Computed values

| compound | symmetry | system | theory | remark | result |
|---|---|---|---|---|---|
| bare Cu(111) surface | - | reaction Ru(EtCp)2 → C14H17Ru* + H* (by C-H scission; Ru(EtCp)2 = bis(ethylcyclopentadienyl)ruthenium) at a full inhibitor layer of iodoethane (bound by EtI → C2H5* + I*; 2.7 per nm²), less one molecule per cell,, lateral cell area: 1.48 nm² | r2SCAN+rVV10 | not checked against measurements | ΔE_r for forming the adsorbed products from the non-interacting reactants -0.87 eV |
| reaction Rh(CH2CHCHCH2)(Cp)* → Rh(CH2CHCCH2)(Cp)* + H* on Rh(111) | - | - | r2SCAN+rVV10//rev-vdW-DF2 | the same calculation in rev-vdW-DF2 missed its lab check; the slab's lower magnetic state isn't used | energy barrier for the surface reaction from the adsorbed initial state 0.60 eV; E_a,app (from the gas-phase reactant) -2.69 eV |
| (10-14) surface of NiCl2 | - | reaction Ni(CF3COO)* + Cl* + CF3COOH(g) → Ni(CF3COO)2* + HCl(g) at a top Ni atom (originally bonded to 5 Cl), lateral cell area of 1.44 nm² | ωB97M-V//r2SCAN+rVV10 | not checked against measurements | ligand uptake energy (negative = exothermic) 0.15 eV |
| silicon | #227 | ordered alloy with Mg substituting for 1 of 16 Si atoms, Si15Mg (F-43m), uncharged cell, stretched in the [111] direction with all other strains free to relax | r2SCAN meta-GGA | not checked against measurements; earlier instabilities weren't tested | ideal tensile strength σ_ideal at the first Cauchy stress maximum 15.7 GPa; nominal tensile strain at the stress maximum 17.5 %; ideal tensile strength change (σ_alloy − σ_host)/σ_host -26.4 % |
| gas-phase negative ion formation via e⁻ + SnF4(NH3) → SnF3(NH3) + F⁻ | - | - | PBE0-D3(BJ)//ωB97X-D3(BJ) | not checked against measurements | thermodynamic threshold energy at 0 K 1.39 eV |
| HfZrO4 | Cmmm | interstitial W, with the pure elements as reservoirs | HSE06 hybrid DFT | a lower state may be missing; a hybrid suits this metal reservoir poorly; not checked against measurements | formation energy E_f of the defect with charge +1 for a Fermi level at the top of the valence band 1.81 eV; formation energy E_f of the defect with charge 0 for a Fermi level at the top of the valence band 5.94 eV; formation energy E_f of the defect with charge -2 for a Fermi level at the top of the valence band 15.54 eV; formation energy E_f of the defect with charge -4 for a Fermi level at the top of the valence band 25.58 eV |
| Ti(NH)I3(a) → Ti(NH)I2(a) + I(a) on TiN(100)-N/Ti | - | - | r2SCAN+rVV10//rev-vdW-DF2 | the same calculation in rev-vdW-DF2 missed its lab check | energy barrier for the surface reaction from the adsorbed initial state 0.47 eV |
| SrHfO3 perovskite | - | (111) film at 0% biaxial strain, space group Pnma, pseudocubic axes a ≤ b ≤ c | PBEsol on r2SCAN+rVV10 geometries | not checked against measurements | average Born effective charge of O along the a axis -2.73 e; avg. O Born effective charge (BEC, bb component) -2.75 e; site-averaged BEC of O along c -2.75 e |
| amorphous InGaZnO_x (In/Ga/Zn molar ratio 2/1/2) | - | Zn atom (bonded to 4 O at 1.94 to 2.06 Å), melt-quench model no. 3, without defects | r2SCAN meta-GGA | such values missed their lab check; a learned potential made the glass | ⁶⁷Zn quadrupolar coupling constant C_Q 20.8 MHz; quadrupolar asymmetry 0.36 |
| Ti(CH3)F3 adsorbed on Al-terminated Al3Ti(110) | - | - | rev-vdW-DF2 | - | nearest-neighbor distance from adsorbate Ti to surface Ti 2.64 Å; shortest Ti-Al distance (adsorbate Ti, surface Al) 2.78 Å; shortest C-Al distance (adsorbate C, surface Al) 2.18 Å; shortest F-Al distance (adsorbate F, surface Al) 1.86 Å; Ti–C bond distance in the adsorbate 2.29 Å; longest carbon-hydrogen bond length in the adsorbate 1.12 Å |
| sodium–thallium neutral-atom pair in isolation | - | lowest state found, positive when the dipole vector (− to +) points toward Tl | scalar-relativistic r2SCAN | - | electric dipole moment at an internuclear distance of 2 Å -1.71 D; electric dipole moment at an internuclear distance of 2.2 Å -2.42 D; electric dipole moment at an internuclear distance of 2.4 Å -2.97 D; electric dipole moment at an internuclear distance of 2.6 Å -3.39 D; electric dipole moment at an internuclear distance of 2.8 Å -3.68 D |
| Lu2NiSn6 | #65 | r2SCAN-relaxed structure, a < c < b | LAK + Boltzmann transport with a constant mean free path | not checked against measurements | transverse orbital magnetoresistance Δρ/ρ at Bλ = 100 T nm (averaged over three axes) 3.0 %; transverse orbital magnetoresistance Δρ/ρ at Bλ = 1000 T nm (averaged over three axes) 77 %; orbital Δρ_∥/ρ_0 averaged over three axes at Bℓ = 100 T·nm 1.4 %; orbital Δρ_∥/ρ_0 averaged over three axes at Bℓ = 1000 T·nm 22 % |
| EtSH adsorbed on amorphous SiO2 with 4.1 OH per nm² | - | molecular adsorption, coverage 0.69 nm⁻² | HSE06-D3//r2SCAN+rVV10 | the same calculation in r2SCAN+rVV10 missed its lab check; one small patch, and a learned potential made the glass; the surface is metastable, as it has a lower form | adsorbate binding energy E_b (more negative = stronger binding) -0.82 eV |
| V_O near the a-Al2O3/a-In3GaZn2O8 interface | - | d = 0.4 Å from interface 1 into a-Al2O3, local coordination 3 × Al | HSE06 hybrid DFT | one site in one model; this method missed its lab check | A_iso(27Al) of the atom with the highest spin population, q = +1 564.9 MHz |
| oxygen-deficient Y-doped rutile TiO2 (2 Ti-site Y and 1 O vacancy in 8 f.u.) | - | (001) film held at +2% biaxial epitaxial strain, most favorable configuration found, Imm2 (No. 44), ideal rutile coordinate system with a ≤ b | DFT-LDA | the same calculation in r2SCAN+rVV10 missed its lab check; r2SCAN+rVV10 missed a lab check of how strain shifts anatase's soft mode; undoped rutile TiO2 comes out much too soft | soft-mode wavenumber along a 219 cm^-1; frequency of the b-polarised soft phonon 219 cm^-1; soft-mode frequency (E ∥ c) 142 cm^-1; fraction of the a-axis ionic permittivity due to the soft mode 0.31; relative contribution of the soft mode to the lattice dielectric constant along b 0.31; relative contribution of the soft mode to the lattice dielectric constant along c 0.14 |
| gaseous HfCl2Br2 | - | name: dibromodichlorohafnium | binary-encounter-Bethe (BEB) theory on Hartree-Fock orbitals with an ωB97M-V threshold | not checked against measurements; Hartree-Fock's electronic state may differ from DFT's | total electron ionization cross section at 100 eV 15.9 Å²; total electron ionization cross section at 200 eV 12.2 Å²; total electron ionization cross section at 500 eV 7.00 Å²; total electron ionization cross section at 1000 eV 4.20 Å² |